Simulation summary

(Ca, Mo) co-doped monoclinic ZrO₂ (P21/c) with 6.25% Ca and 6.25% Mo on the cation sites, fully relaxed Zr₂₈Ca₂Mo₂O₆₄ supercell, one special quasi-random structure
functional: r²SCAN+rVV10
remark: not checked against measurements
⟨ε_∞⟩: 5.07

β-Si3N4(0001) with 6.0 NH2 and 6.0 NH per nm², etch step (*N)SiF3 + SF4(g) → *N(SF3) + SiF4(g) (SF4 breaking the last Si-N back bond; once the site has reacted with 2 HF; the site also has a dative bond), 1.50 nm² cell
functional: RPBE//r²SCAN+rVV10
remark: r2SCAN+rVV10 missed its lab check on barriers; a higher saddle may lie on the way; other bonds change too; the reference surface relaxed to a lower form; the saddle covers only a later part of the step; the saddle covers only part of the step
transition-state energy relative to the adsorbed products: 1.36 eV

cubic titanium nitride [Fm3̄m, No. 225], Sn_Ti defect, chemical potentials bounded by the elemental phases or spontaneous vacancy formation, competing compounds not considered
functional: r2SCAN
remark: not checked against measurements
heat of solution of bulk tin at the Ti-rich limit: 5.98 eV
heat of solution of bulk tin at the N-rich limit: 3.77 eV

O-site vacancy in 2:1 In:Al amorphous oxide (cation atomic ratio), averaged over sites
functional: HSE06
remark: a learned potential made the glass; not checked against measurements; the RPA puts such levels lower in energy; leaves out sites that trap nothing, so probably too deep for the whole film; some of its traps are shallow in r2SCAN, and may ionise in a larger cell
(+2/0) level's depth below the conduction band minimum: -0.23 eV
trap depth below E_C of the (+2/0) level, after any downhill migration hop in each charge state: -0.30 eV
+2/0 transition level below the conduction band, with both charges kept at one site: 0.12 eV

GaAl3P4 [P-43m], Rh on Ga's site, an ordered alloy
functional: DD-RSH-CAM
remark: less sure for a partly filled d or f shell; a charge may not be stable
(+2/+1) level relative to the valence band maximum: 0.20 eV
(+2/+1) level's depth below the conduction band minimum: 2.27 eV
(-1/-2) level relative to the valence band maximum: 2.45 eV
(-1/-2) level's depth below the conduction band minimum: 0.01 eV

crystalline InGaZnO₄ (R3m) containing 7.7×10²⁰ cm⁻³ of substitutional Y on 6.25% of the Zn positions, layered Ga/Zn ordering, periodically repeated neutral impurities, r2SCAN lattice of the pure host crystal, spin-orbit coupling not included
functional: r2SCAN
remark: the same calculation in HSE06 missed its lab check
optical effective mass along the c axis (undoped host, rigid bands, same electron concentration): 0.395 m0
in-plane (⊥ c) electron optical mass for the rigid-band host at equal carrier concentration: 0.389 m0

O-vacancy–2H complex near the interface of an orthorhombic Hf₀.₅Zr₀.₅O₂(100) layer on amorphous SiO₂, at a depth of 1.9 Å in amorphous SiO₂ from interface 1
functional: HSE06
remark: one site in one model; not checked against measurements
binding energy against dissociation into 2 free H atoms (positive = bound), with charge +1 conserved: 5.13 eV
binding energy (positive if bound) relative to 2 free H atoms (Fermi level at the CBM of orthorhombic Hf0.5Zr0.5O2): 6.12 eV

gaseous In(CH2tBu)Cl2, name: dichloro(neopentyl)indium
functional: G0W0@ωB97X-D3(BJ)//ωB97X-D3(BJ)
remark: not checked against measurements
ionization energy of occupied level 20, counted from the highest, degenerate levels grouped: 26.3 eV

the reaction ZrCpCl2* → ZrCpCl* + Cl* on Al-terminated D023-ZrAl3(110)
functional: harmonic transition-state theory on RPBE//rev-vdW-DF2
200 °C forward rate constant, log10(k/s⁻¹): 9.1
300 °C forward rate constant, log10(k/s⁻¹): 9.8
400 °C forward rate constant, log10(k/s⁻¹): 10.2
log10 of the reverse reaction rate per site in s⁻¹ at unit coverages and 300 °C: 6.7

baddeleyite (zirconia), La_Zr–Nb_Zr complex, charge -1, spin 1/2, about C1 symmetry, nucleus: La with 7 O at 2.27 to 2.45 Å, part of the defect, 3.37 Å from the atom with the most spin
functional: r²SCAN on HSE06 geometries
remark: hardly checked against measurements for such a metal; the isotropic part lacks core polarization
isotropic HFCC for lanthanum-139: 0.04 MHz
lanthanum-139 axial hyperfine parameter b (with A∥ = a + 2b): 0.55 MHz

hexagonal lanthanum oxide [P3̄m1, No. 164], Al_La–F_O complex, charge +1, on the O site with 6 La at 2.73 Å, atom: O with 1 Al at 1.80 Å and 3 La at 2.53 to 2.69 Å, 1.8 Å from the defect
functional: PBEsol ΔSCF on r²SCAN geometries
remark: such values missed their lab check
O 1s core-level shift relative to the same site in the perfect crystal: 0.43 eV
O 1s core-level binding energy shift relative to the average over O sites in the perfect crystal: 0.56 eV

reactant complex of the gas-phase oxidative addition Rh(EtCp)(CO) + HF → RhH(EtCp)F(CO), 2S+1 = 1
functional: PW6B95-D3(BJ)//ωB97X-D3(BJ)
remark: not checked against measurements
enthalpy change from the free reactants at 298 K: -28.2 kJ mol⁻¹